Simulation summary

At the r2SCAN level, ordered Ge$_{1.5}$Si$_{1.5}$N$_4$ (Pm, monoclinic) (ε$_{biax}$ = -1.5% in the (001) plane) shows a longest distance from Si to its first shell of neighbours of 1.760 Å and a strain normal to the (001) plane of 1.130 %. According to LDA+U, FeTaO4 (P2/c) (remark: doubtful: it includes the strain energy of another functional's geometry) has an energy relative to the P21/c structure of -49.94 meV/atom. According to WC, AuInSn$_2$ (P$\bar{6}$m2, hexagonal) (remark: doubtful) has a density of states within about 0.2 eV of the Fermi level of 0.416 states/eV per atom. At the PBEsol level, PbSnTi2O6 (P4/mmm) shows a volume of 12 Å³/atom.